{"compound": "the reaction Al(CH3)2Cl* → Al(CH3)2* + Cl* on Al-terminated D023-ZrAl3(110)", "method": "rev-vdW-DF2", "remark": "this method puts whole depositions too far uphill", "reaction energy (each species adsorbed separately) [eV]": 0.02}
{"compound": "the reaction Ni(Me-amd)2* → Ni(Me-amd)* + Me-amd* on Ni(111)", "system": "Me-amd: N,N'-dimethylacetamidinate", "method": "rev-vdW-DF2", "remark": "this method puts whole depositions too far uphill", "reaction energy (each species adsorbed separately) [eV]": 0.27}
{"compound": "elementary step SiH2I* → SiHI* + H* on the Si-terminated (210) surface of HfSi (cell with b < c < a)", "method": "optB88-vdW//rev-vdW-DF2", "remark": "not checked against measurements", "reaction energy (each species adsorbed separately) [eV]": 0.13}
{"compound": "Si(100)-(2×1), with one Cl on each dimer atom", "system": "etch step (*Si)2(*SiCl)SiCl + ClF(g) → (*Si)2SiClF + *SiCl2 (ClF breaking the Si-Si dimer bond), 1.18 nm² cell", "method": "rev-vdW-DF2//r²SCAN+rVV10", "remark": "not checked against measurements; the molecule's second half may instead land elsewhere or escape", "reaction energy (from the separated reactants to the product) [eV]": -3.53}